{"compound": "amorphous Ga-Zn oxide (Ga:Zn = 1:1)", "system": "Ga atom (bonded to 4 O; 3.84 Å from the defect) at an O vacancy holding two H (charge 0; as two H on metals; the missing O was bonded to 2 Ga and 1 Zn; nearest metals Ga at 1.8 Å, Ga at 2.1 Å, Zn at 2.1 Å, Ga at 3.5 Å and Zn at 3.7 Å)", "method": "HSE06 on r2SCAN geometries", "remark": "such values missed their lab check; a learned potential made the glass", "⁷¹Ga quadrupolar coupling constant C_Q [MHz]": -25.5}
{"compound": "a-InGaZnO (In:Ga:Zn = 1:4:1)", "system": "Ga atom (bonded to 5 O; 3.91 Å from the defect) at an O vacancy (charge 0; the missing O was bonded to 1 In and 3 Ga; nearest metals Ga at 1.5 Å, Ga at 2.0 Å, Ga at 2.4 Å, In at 2.5 Å and Ga at 3.2 Å)", "method": "HSE06 on r2SCAN geometries", "remark": "such values missed their lab check; a learned potential made the glass", "⁷¹Ga quadrupolar coupling constant C_Q [MHz]": -16.1}
{"compound": "amorphous Ga-Zn mixed oxide with a molar Ga-to-Zn ratio of 5:1", "system": "Ga atom (bonded to 4 O; 3.55 Å from the defect) at an O vacancy (charge +2; the missing O was bonded to 3 Ga; nearest metals Ga at 2.0 Å, Ga at 2.2 Å, Ga at 2.2 Å, Ga at 3.1 Å and Ga at 3.6 Å)", "method": "DFT-r2SCAN", "remark": "such values missed their lab check; a learned potential made the glass", "⁷¹Ga quadrupolar coupling constant C_Q [MHz]": 21.2, "EFG tensor asymmetry": 0.88}
{"compound": "amorphous Ga-Zn mixed oxide with a molar Ga-to-Zn ratio of 2:1", "system": "Ga atom (bonded to 4 O; 3.52 Å from the defect) at an O vacancy holding two H (charge 0; as two H on metals; the missing O was bonded to 3 Ga; nearest metals Ga at 1.8 Å, Ga at 2.1 Å, Ga at 2.2 Å, Zn at 3.4 Å and Ga at 3.5 Å)", "method": "LAK on r2SCAN geometries", "remark": "such values missed their lab check; a learned potential made the glass", "⁷¹Ga quadrupolar coupling constant C_Q [MHz]": 29.6}
{"compound": "amorphous Ga2O3", "system": "Ga atom (bonded to 4 O; to 5 O without the defect; 2.27 Å from the defect) at an O vacancy holding one H (charge +1; as H on metal; the missing O was bonded to 3 Ga; nearest metals Ga at 1.7 Å, Ga at 2.1 Å, Ga at 2.3 Å, Ga at 3.3 Å and Ga at 3.3 Å)", "method": "HSE06 on r2SCAN geometries", "remark": "such values missed their lab check; a learned potential made the glass", "⁷¹Ga quadrupolar coupling constant C_Q [MHz]": 32.7}
{"compound": "a-InGaZnO (In:Ga:Zn = 1:1:2)", "system": "Ga atom (bonded to 4 O at 1.80 to 1.89 Å) (the 2nd highest in coupling of 3 such), melt-quench model no. 8, without defects", "method": "DFT-r2SCAN", "remark": "such values missed their lab check; a learned potential made the glass", "⁷¹Ga quadrupolar coupling constant C_Q [MHz]": -9.0, "EFG tensor asymmetry": 0.79}
{"compound": "a-InGaZnO (In:Ga:Zn = 2:3:1)", "system": "Ga atom (neighbours O at 1.75, 1.78 and 1.83 Å; nearest metal Ga at 3.16 Å; 2.06 Å from the defect) at an O vacancy (charge +2; the missing O was bonded to 2 In and 1 Ga; nearest metals In at 1.7 Å, Ga at 2.1 Å, In at 2.5 Å, Ga at 2.8 Å and Zn at 3.0 Å)", "method": "DFT-r2SCAN", "remark": "such values missed their lab check; a learned potential made the glass; includes a lasting rearrangement of the glass", "⁷¹Ga quadrupolar coupling constant C_Q [MHz]": 63.3, "EFG tensor asymmetry": 0.26}
{"compound": "amorphous In-Ga-Zn oxide (In:Ga:Zn = 3:2:1)", "system": "Ga atom (with a share of the trapped electrons; neighbours O at 1.85, 1.89 and 2.02 Å; nearest metal In at 2.63 Å; 1.53 Å from the defect) at an O vacancy (charge 0; the missing O was bonded to 1 In and 2 Ga; nearest metals Ga at 1.5 Å, In at 1.9 Å, Ga at 2.2 Å, Ga at 3.4 Å and Ga at 3.5 Å)", "method": "DFT-r2SCAN", "remark": "such values missed their lab check; a learned potential made the glass; the sign means little, as η is near 1", "⁷¹Ga quadrupolar coupling constant C_Q [MHz]": 21.6, "EFG tensor asymmetry": 0.96}